{"compound": "Sr6N3Br2Cl", "space_group": "P-3m1", "method": "r2SCAN", "principal EFG component Vzz at the Br site [×10²¹ V/m²]": 7.24, "EFG asymmetry parameter η at the Br site": 0.00, "Br quadrupolar coupling magnitude [MHz]": 54.1, "highest pure quadrupole resonance frequency of bromine [MHz]": 27.0, "principal EFG component Vzz at the Cl site [×10²¹ V/m²]": 1.49, "EFG asymmetry parameter η at the Cl site": 0.00}
{"compound": "Zr₂Ni₃Al₉", "space_group": "C2/c", "method": "r2SCAN", "principal EFG component Vzz at the Zr site [×10²¹ V/m²]": -3.98, "EFG asymmetry parameter η at the Zr site": 0.50, "Zr quadrupolar coupling magnitude [MHz]": 16.9, "highest pure quadrupole resonance frequency of zirconium [MHz]": 4.87}
{"compound": "Ba₂OSe", "space_group": "Cmc2₁", "method": "r2SCAN+rVV10", "principal EFG component Vzz at the O site [×10²¹ V/m²]": 2.19, "EFG asymmetry parameter η at the O site": 0.72, "O quadrupolar coupling magnitude [MHz]": 1.35, "highest pure quadrupole resonance frequency of oxygen [MHz]": 0.375, "principal EFG component Vzz at the Se site [×10²¹ V/m²]": -5.00, "EFG asymmetry parameter η at the Se site": 0.45}
{"compound": "Ca₃NbO₆", "space_group": "R3̄", "method": "r2SCAN", "principal EFG component Vzz at the Ca site [×10²¹ V/m²]": -1.84, "EFG asymmetry parameter η at the Ca site": 0.21, "Ca quadrupolar coupling magnitude [MHz]": 1.81, "highest pure quadrupole resonance frequency of calcium [MHz]": 0.387}
{"compound": "PaBr₄F", "space_group": "I4/m", "method": "r2SCAN+rVV10", "principal EFG component Vzz at the F site [×10²¹ V/m²]": 6.13, "EFG asymmetry parameter η at the F site": 0.00}
{"compound": "Sc8RhPd2", "space_group": "C2/m", "method": "r2SCAN", "principal EFG component Vzz at the Rh site [×10²¹ V/m²]": -6.74, "EFG asymmetry parameter η at the Rh site": 0.53, "principal EFG component Vzz at the Pd site [×10²¹ V/m²]": -8.08, "EFG asymmetry parameter η at the Pd site": 0.35, "Pd quadrupolar coupling magnitude [MHz]": 129, "highest pure quadrupole resonance frequency of palladium [MHz]": 37.8}
{"compound": "Ba₄SrB₃N₆", "space_group": "Im3̄m", "method": "r2SCAN", "principal EFG component Vzz at the Ba site [×10²¹ V/m²]": -2.93, "EFG asymmetry parameter η at the Ba site": 0.00, "Ba quadrupolar coupling magnitude [MHz]": 16.7, "highest pure quadrupole resonance frequency of barium [MHz]": 8.37, "principal EFG component Vzz at the Sr site [×10²¹ V/m²]": 0.00, "principal EFG component Vzz at the B site [×10²¹ V/m²]": -3.38}
{"compound": "Zr₄Re₂N", "space_group": "Fd3̄m", "method": "r2SCAN", "principal EFG component Vzz at the Re site [×10²¹ V/m²]": -12.8, "EFG asymmetry parameter η at the Re site": 0.00, "Re quadrupolar coupling magnitude [MHz]": 599, "highest pure quadrupole resonance frequency of rhenium [MHz]": 180, "principal EFG component Vzz at the N site [×10²¹ V/m²]": 0.57, "EFG asymmetry parameter η at the N site": 0.00}
{"compound": "Sr2SbO2Se2", "space_group": "C2/m", "method": "r2SCAN", "principal EFG component Vzz at the Sr site [×10²¹ V/m²]": 5.19, "EFG asymmetry parameter η at the Sr site": 0.67, "Sr quadrupolar coupling magnitude [MHz]": 38.2, "highest pure quadrupole resonance frequency of strontium [MHz]": 6.14, "principal EFG component Vzz at the Sb site [×10²¹ V/m²]": -12.6, "EFG asymmetry parameter η at the Sb site": 0.26}
{"compound": "NaNiCo₃O₈", "space_group": "C2/m", "method": "r2SCAN+U", "principal EFG component Vzz at the Na site [×10²¹ V/m²]": -0.91, "EFG asymmetry parameter η at the Na site": 0.26, "Na quadrupolar coupling magnitude [MHz]": 2.30, "highest pure quadrupole resonance frequency of sodium [MHz]": 1.16, "principal EFG component Vzz at the Ni site [×10²¹ V/m²]": -1.50, "EFG asymmetry parameter η at the Ni site": 0.01}
{"compound": "SnVSbO₆", "space_group": "P4₂nm", "method": "r2SCAN+U", "principal EFG component Vzz at the Sb site [×10²¹ V/m²]": 4.56, "EFG asymmetry parameter η at the Sb site": 0.60, "Sb quadrupolar coupling magnitude [MHz]": 59.9, "highest pure quadrupole resonance frequency of antimony [MHz]": 16.9}
{"compound": "Sc₄AsSe₃", "space_group": "I4/mmm", "method": "r2SCAN", "principal EFG component Vzz at the As site [×10²¹ V/m²]": -3.80, "EFG asymmetry parameter η at the As site": 0.00, "As quadrupolar coupling magnitude [MHz]": 28.6, "highest pure quadrupole resonance frequency of arsenic [MHz]": 14.3}
{"compound": "Na2NbF6", "space_group": "P42/mnm", "method": "r2SCAN", "principal EFG component Vzz at the Na site [×10²¹ V/m²]": 0.78, "EFG asymmetry parameter η at the Na site": 0.98, "Na quadrupolar coupling magnitude [MHz]": 1.97, "highest pure quadrupole resonance frequency of sodium [MHz]": 1.13, "principal EFG component Vzz at the Nb site [×10²¹ V/m²]": 12.0, "EFG asymmetry parameter η at the Nb site": 0.45}
{"compound": "BaY₂Te₄", "space_group": "Pnma", "method": "r2SCAN+rVV10", "principal EFG component Vzz at the Ba site [×10²¹ V/m²]": 1.04, "EFG asymmetry parameter η at the Ba site": 0.54, "Ba quadrupolar coupling magnitude [MHz]": 5.95, "highest pure quadrupole resonance frequency of barium [MHz]": 3.12}
{"compound": "Ti₂PtIn", "space_group": "P4/mmm", "method": "r2SCAN", "principal EFG component Vzz at the Ti site [×10²¹ V/m²]": -2.33, "EFG asymmetry parameter η at the Ti site": 0.46, "Ti quadrupolar coupling magnitude [MHz]": 13.9, "highest pure quadrupole resonance frequency of titanium [MHz]": 2.92, "principal EFG component Vzz at the In site [×10²¹ V/m²]": -9.96, "EFG asymmetry parameter η at the In site": 0.00}
{"compound": "NaZn₄As₃", "space_group": "R3̄m", "method": "r2SCAN", "principal EFG component Vzz at the Na site [×10²¹ V/m²]": -0.183, "EFG asymmetry parameter η at the Na site": 0.00, "Na quadrupolar coupling magnitude [MHz]": 0.460, "highest pure quadrupole resonance frequency of sodium [MHz]": 0.230}
{"compound": "ScTiRh₂", "space_group": "P4/mmm", "method": "r2SCAN", "principal EFG component Vzz at the Sc site [×10²¹ V/m²]": 1.34, "EFG asymmetry parameter η at the Sc site": 0.00, "Sc quadrupolar coupling magnitude [MHz]": 7.11, "highest pure quadrupole resonance frequency of scandium [MHz]": 1.52, "principal EFG component Vzz at the Ti site [×10²¹ V/m²]": -0.53, "EFG asymmetry parameter η at the Ti site": 0.00}
{"compound": "MgNb₄VO₁₂", "space_group": "P1", "method": "r2SCAN+U", "principal EFG component Vzz at the Mg site [×10²¹ V/m²]": 0.64, "EFG asymmetry parameter η at the Mg site": 0.29, "Mg quadrupolar coupling magnitude [MHz]": 3.06, "highest pure quadrupole resonance frequency of magnesium [MHz]": 0.903, "principal EFG component Vzz at the V site [×10²¹ V/m²]": 1.04, "EFG asymmetry parameter η at the V site": 0.22}
{"compound": "Y₆Rh₂C", "space_group": "P2₁/c", "method": "r2SCAN", "principal EFG component Vzz at the Rh site [×10²¹ V/m²]": 10.0, "EFG asymmetry parameter η at the Rh site": 0.39, "principal EFG component Vzz at the C site [×10²¹ V/m²]": 0.40, "EFG asymmetry parameter η at the C site": 0.92}
{"compound": "LaRh₂Cu₃", "space_group": "P6/mmm", "method": "r2SCAN", "principal EFG component Vzz at the Cu site [×10²¹ V/m²]": 5.52, "EFG asymmetry parameter η at the Cu site": 0.28, "Cu quadrupolar coupling magnitude [MHz]": 29.4, "highest pure quadrupole resonance frequency of copper [MHz]": 14.9}
{"compound": "TaNb₂Ir", "space_group": "Ama2", "method": "r2SCAN", "principal EFG component Vzz at the Ta site [×10²¹ V/m²]": 14.9, "EFG asymmetry parameter η at the Ta site": 0.20, "Ta quadrupolar coupling magnitude [MHz]": 1140, "highest pure quadrupole resonance frequency of tantalum [MHz]": 243}
{"compound": "C₁₂H₁₁NO₆", "space_group": "P1̄", "method": "r2SCAN+rVV10", "principal EFG component Vzz at the N site [×10²¹ V/m²]": -2.54, "EFG asymmetry parameter η at the N site": 0.12, "N quadrupolar coupling magnitude [MHz]": 1.26, "highest pure quadrupole resonance frequency of nitrogen [MHz]": 0.979}
{"compound": "C15H6CuN7S", "space_group": "Pmn21", "method": "r2SCAN+rVV10", "principal EFG component Vzz at the Cu site [×10²¹ V/m²]": 3.65, "EFG asymmetry parameter η at the Cu site": 0.60, "Cu quadrupolar coupling magnitude [MHz]": 19.4, "highest pure quadrupole resonance frequency of copper [MHz]": 10.3, "principal EFG component Vzz at the S site [×10²¹ V/m²]": 21.6, "EFG asymmetry parameter η at the S site": 0.22}
{"compound": "Ba₃In₂PaO₉", "space_group": "P3̄m1", "method": "r2SCAN", "principal EFG component Vzz at the In site [×10²¹ V/m²]": -0.22, "EFG asymmetry parameter η at the In site": 0.00, "In quadrupolar coupling magnitude [MHz]": 4.10, "highest pure quadrupole resonance frequency of indium [MHz]": 0.683}
{"compound": "Ba₃SnO", "space_group": "Imma", "method": "r2SCAN+rVV10", "principal EFG component Vzz at the Sn site [×10²¹ V/m²]": -0.12, "EFG asymmetry parameter η at the Sn site": 0.76, "principal EFG component Vzz at the O site [×10²¹ V/m²]": -0.02}
{"compound": "C10H9BrClNO2", "space_group": "P21", "method": "r2SCAN+rVV10", "principal EFG component Vzz at the N site [×10²¹ V/m²]": -8.61, "EFG asymmetry parameter η at the N site": 0.35, "N quadrupolar coupling magnitude [MHz]": 4.25, "highest pure quadrupole resonance frequency of nitrogen [MHz]": 3.56, "principal EFG component Vzz at the Br site [×10²¹ V/m²]": 74.1, "EFG asymmetry parameter η at the Br site": 0.13}
{"compound": "Rb3TaO4", "space_group": "Pnma", "method": "r2SCAN", "principal EFG component Vzz at the Ta site [×10²¹ V/m²]": -6.31, "EFG asymmetry parameter η at the Ta site": 0.73, "Ta quadrupolar coupling magnitude [MHz]": 484, "highest pure quadrupole resonance frequency of tantalum [MHz]": 97.8}
{"compound": "Ba₂CdSi₂O₇", "space_group": "P4̄2₁m", "method": "r2SCAN", "principal EFG component Vzz at the Si site [×10²¹ V/m²]": 3.39, "EFG asymmetry parameter η at the Si site": 0.89}
{"compound": "CoSnAs", "space_group": "P2₁/c", "method": "r2SCAN", "principal EFG component Vzz at the As site [×10²¹ V/m²]": -13.8, "EFG asymmetry parameter η at the As site": 0.40, "As quadrupolar coupling magnitude [MHz]": 104, "highest pure quadrupole resonance frequency of arsenic [MHz]": 53.1}
{"compound": "Hf₄ZrZn₅", "space_group": "P4/mmm", "method": "r2SCAN", "principal EFG component Vzz at the Zr site [×10²¹ V/m²]": -0.64, "EFG asymmetry parameter η at the Zr site": 0.00, "Zr quadrupolar coupling magnitude [MHz]": 2.71, "highest pure quadrupole resonance frequency of zirconium [MHz]": 0.813}
{"compound": "Tl₃Cu₂F₇", "space_group": "I4/mmm", "method": "r2SCAN+U", "principal EFG component Vzz at the Cu site [×10²¹ V/m²]": 28.5, "EFG asymmetry parameter η at the Cu site": 0.00, "Cu quadrupolar coupling magnitude [MHz]": 152, "highest pure quadrupole resonance frequency of copper [MHz]": 75.8}
{"compound": "C4H8ClLiO2", "space_group": "P212121", "method": "r2SCAN+rVV10", "principal EFG component Vzz at the Li site [×10²¹ V/m²]": -0.043, "EFG asymmetry parameter η at the Li site": 0.85, "Li quadrupolar coupling magnitude [MHz]": 0.041, "highest pure quadrupole resonance frequency of lithium [MHz]": 0.023, "principal EFG component Vzz at the Cl site [×10²¹ V/m²]": 2.25, "EFG asymmetry parameter η at the Cl site": 0.81}